DFT results

formula & symmetry & functional & bulk modulus K [GPa] \\
\hline
Nb6NiCu & I4/mmm, tetragonal & DFT (PBEsol) & 185 \\
Mg2Zn3SSe4 & Cm, monoclinic & DFT (PBEsol) & 59 \\
Be2Zn2TeS3 & Cm, monoclinic & DFT (PBEsol) & 74 \\
Pt8Zn3 & C2/m, monoclinic & PET-OMAD-S (machine-learned potential) & 217 \\
Cu4MnTeSe3 & Cm, monoclinic & PET-OMat-S (machine-learned potential) & 59 \\
Ru8GeSi7 & P4/mmm, tetragonal & DFT (PBEsol) & 270 \\
Sr3SSe2 & Immm, orthorhombic & MACE-MPA-0+D3(BJ) (machine-learned potential) & 47 \\
Sr4NiO6 & R-3c, rhombohedral & MACE-MPA-0 (machine-learned potential) & 80 \\